DFT results

At the DFT-HSE06 level, a Ni-for-In substitution (Ni_In) in BiInTeS2 (#11) shows a (3+/+) level relative to the valence band maximum of 0.26 eV, a (3+/+) level's depth below the conduction band minimum of 1.35 eV, a (+/−) level relative to the valence band maximum of 0.81 eV and a (+/−) level's depth below the conduction band minimum of 0.80 eV.

At the DFT-HSE06 level, Mg on Cu's site in AgCuZnSiTe4 (I-4) (remark: further charges may be stable) shows a (+/0) level relative to the valence band maximum of 0.97 eV and a (+/0) level's depth below the conduction band minimum of 0.01 eV.

According to DFT-HSE06, Ga on Sb's site next to a vacancy of Sb in zinc-blende GaSb (F-43m) (remark: Ga_Sb–v_Sb(-3) can rearrange into a lower defect; the host may rearrange around Ga_Sb–v_Sb(-3); Ga_Sb–v_Sb can rearrange into a lower defect) has a (−/3−) level relative to the valence band maximum of 0.68 eV and a (−/3−) level's depth below the conduction band minimum of 0.08 eV.

At the DFT-HSE06 level, a missing Ga atom (Va_Ga) in GaVO4 (gallium vanadate) (#12) (remark: further charges may be stable) shows a (3+/2+) level relative to the valence band maximum of 0.31 eV, a (3+/2+) level's depth below the conduction band minimum of 3.40 eV, a (2+/+) level relative to the valence band maximum of 0.94 eV, a (2+/+) level's depth below the conduction band minimum of 2.77 eV, a (+/3−) level relative to the valence band maximum of 1.63 eV and a (+/3−) level's depth below the conduction band minimum of 2.08 eV.

According to DD-RSH-CAM, an interstitial H atom (H_i) in clinoenstatite-type magnesium metagermanate has a (+/−) level relative to the valence band maximum of 5.56 eV and a (+/−) level's depth below the conduction band minimum of 1.07 eV.

According to DFT-HSE06, Sn on Si's site next to Zn on Si's site in diamond cubic Si (Fd-3m) has a (0/−) level relative to the valence band maximum of 0.45 eV, a (0/−) level's depth below the conduction band minimum of 0.70 eV, a (−/2−) level relative to the valence band maximum of 0.93 eV and a (−/2−) level's depth below the conduction band minimum of 0.22 eV.

According to PBE0, Zn on In's site next to a vacancy of In in bixbyite In2O3 (Ia-3) (remark: the host may rearrange around Zn_In–v_In(+1); the host may rearrange around Zn_In–v_In(0)) has a (+/0) level relative to the valence band maximum of 1.15 eV.

According to DFT-HSE06, the Cd–vacancy complex (Cd_Ga–v_Ga) in zincblende gallium phosphide (#216) (remark: Cd_Ga–v_Ga(0) can rearrange into a lower defect; the host may rearrange around Cd_Ga–v_Ga(0); Cd_Ga–v_Ga can rearrange into a lower defect) has a (0/2−) level relative to the valence band maximum of 1.10 eV and a (0/2−) level's depth below the conduction band minimum of 1.14 eV.